Task: estimate the DFT (r2SCAN) result for MgCdZn4Se2Te4 [C222] (+3.6% shear strain between [100] and [010]).
Answer: mean distance to the closest neighbouring atom 2.593 Å, minimum distance from Zn to its nearest neighbors 2.510 Å and longest center-to-vertex distance in the Zn coordination polyhedron 2.648 Å

Q: What does DFT (r2SCAN) give for Bi$_3$CuGe$_2$ [Imm2] (remark: without LO-TO splitting)?
A: The ω$_{max}$(Γ) is 198 cm^-1.

Task: estimate the DFT (LDA) result for ordered Mg$_{0.5}$Zn$_{0.5}$O [P4/mmm] (+1.5% uniaxial strain parallel to [110]).
Answer: mean atomic volume 9.2 Å³/atom

Task: estimate the DFT (PBEsol) result for H$_2$La$_2$SSe [P-3m1].
Answer: K$_0$ 83 GPa